Cd6STe5 in P3m1, Va(Cd)^{0} defect (site 4 of 6), 36-atom supercell by HISS => computed widest DOS gap near the Fermi level EF 1.039 eV, computed energy gap between occupied and unoccupied states 0.000 eV, max. atomic spin moment ms 0.123 μB
ScSb5Se3Te6 in P1, Sc(Sb)^{0} defect (site 2 of 5), 30-atom supercell, elemental reference states by LDA (remark: doubtful: it includes the strain energy of another functional's geometry) => E_form -2.90 eV
Ga2B5P6Sb in R3m, Va(Ga)^{0} defect (4-fold site), 42-atom supercell, elemental reference states by r2SCAN+D3(BJ)-ATM+SOC (remark: doubtful: it includes the strain energy of another functional's geometry) => E_form 2.26 eV
(0 1 0)-oriented Ti6TaIn5 surface in Cmmm, film thickness 6.6 Å by PET-OMAD-S (machine-learned potential) => specific surface energy 1.25 J/m²